Simulation summary

With PBE, we obtain for a (001) film of Al6Co (thickness ≈ 13 Å, Ti substituted for the outermost Al) a calculated VBM–CBM gap of 0.00 eV.
Calculations on Hg3CdZn2Te6 (Cm, no. 8) with PBEsol (remark: doubtful: the gap is so narrow that the bands may be crossed or inverted) yield a calculated VBM–CBM gap of 0.09 eV.
In experiments on GaInO3 (β-Ga2O3 type, C2/m), the band gap is 3.3 eV (approximate). Calculations on GaInO3 (R3c, no. 161) with HSE06@PBE yield a calculated VBM–CBM gap of 3.32 eV.
Measurements on bulk SiO2 (phase not stated) find a band gap of 9.0 eV (300 K). With HSE06@PBE, we obtain for the (110) surface of SiO2 (C2221, no. 20) (4.4 Å thick) a calculated VBM–CBM gap of 7.47 eV.